formula & symmetry & system & theory & remark & result \\
\hline
Nb2 Ni1 Ta1 W4 & C2/m, monoclinic & at the lattice parameters of TiTaNb$_2$W$_4$ & r²SCAN & - & density of states within about 0.2 eV of the Fermi energy 0.806 states/eV per atom \\
fluorite-type titanium dihydride & - & under uniaxial strain of +2% in the [110] direction, other dimensions fixed & r²SCAN & - & density of states within about 0.2 eV of the Fermi energy 0.534 states/eV per atom; average v$_F$ 1.985 10⁵ m/s; energy relative to the unstrained structure 0.446 meV per atom; uniaxial stress (tension positive) 2.074 GPa \\
Co1 Ta1 Ti2 & Ama2, orthorhombic & at the lattice parameters of Ti$_2$TaIr & HSE06 & - & density of states within about 0.2 eV of the Fermi energy 0.576 states/eV per atom \\
Pd3NiZn2 & P4/mmm & - & PBEsol+SOC & - & density of states within about 0.2 eV of the Fermi energy 0.709 states/eV per atom; highest spin magnetic moment among all atomic sites 0.481 Bohr magnetons; magnitude of the largest atomic orbital magnetic moment 0.078 Bohr magnetons \\
Cu2 Nb1 Rh2 W1 & Imm2, orthorhombic & - & HSE06 & - & density of states within about 0.2 eV of the Fermi energy 0.765 states/eV per atom \\
Ag1 Ba2 Co1 N1 & P4/mmm, tetragonal & - & MS0 & - & density of states within about 0.2 eV of the Fermi energy 0.447 states/eV per atom \\
Co2 Fe1 Ni2 & R3m, rhombohedral & +1.5% biaxial strain parallel to (0001) & HSEsol & doubtful: the cells may be in different spin or electronic states, so their differences needn't come from the stated change & density of states within about 0.2 eV of the Fermi energy 0.319 states/eV per atom; spin polarization ratio near the Fermi energy -34.75 %; highest spin magnetic moment among all atomic sites 3.118 Bohr magnetons \\
Ag5 Mg1 Sr1 & I$\bar{4}$m2, tetragonal & - & AM05 & - & density of states within about 0.2 eV of the Fermi energy 0.392 states/eV per atom \\